crystal	symmetry	method	E_form [eV atom⁻¹]
Hg₂Pb₃SnS₆	P3m1, #156	PET-OMAD-S (machine-learned potential)	-0.37